According to r²SCAN, the (110) surface of Ta5Rh [P4/mmm] (4.6 Å film) has a surface formation energy of 2.64 J/m^2.
At the PBEsol level, a Ge-for-Al substitution (Ge_Al) in normal spinel NiAl2O4 (1 in 16) shows an average DOS within approximately ±0.4 eV of the Fermi level of 0.436 states/eV per atom, a spin polarization around the Fermi energy of -99.95 %, a total magnetic moment per cell of 15 μ_B and a maximum local spin moment of 1.495 μ_B.
At the HSE06 level, Mg2Cd2Zn4AsTe7 [Cm] (middle pair) shows a calculated width of the largest electronic gap close to EF of 1.863 eV and a calculated energy gap between occupied and unoccupied states of 0.000 eV.
According to r²SCAN+SOC, the (11-20) Y2HfN3 surface [P-3m1] (10.0 Å film) has an average DOS within approximately ±0.2 eV of the Fermi level of 0.374 states/eV per atom.
At the PBEsol level, the (10-10) AsTe2 surface [P-3m1] (14.3 Å film) shows a surface formation energy of 0.30 J/m^2.
According to HSE06, a neutral Sn-on-Ta antisite (Sn_Ta) (site 2 of 2) in Ta3Sn [P4/mmm] (32-atom cell, Ta-rich) (remark: doubtful: it includes the strain energy of another functional's geometry) has a defect formation energy of 1.09 eV.
According to HSE06, the (110) surface of Ti4Fe [I4/m] (15.0 Å film) has an average DOS within approximately ±0.2 eV of the Fermi level of 0.685 states/eV per atom.
According to HSE06, the (101) NiAlNO surface [P4/nmm] (12.5 Å film) has a calculated electronic band gap of 0.00 eV.
According to HSE06, the neutral K vacancy (V_K) in KAuBr6 [P-1] (32-atom cell) (remark: doubtful) has a total magnetic moment per cell of 1 μ_B.
According to PET-MAD-S 1.6 (machine-learned potential), Pb5HgTe6 [C2/m] has a lowest zone-center optical phonon frequency (negative if imaginary) of 20.40 1/cm.
According to PBEsol, a neutral Si-on-Ir antisite (Si_Ir) in LaIrSiP [P4/nmm] (32-atom cell, from the pure elements) has a defect formation energy of 2.09 eV.
According to HISS+SOC, the (100) surface of CsAc2F7 [Cmmm] (7.8 Å film) has a calculated electronic band gap of 8.03 eV.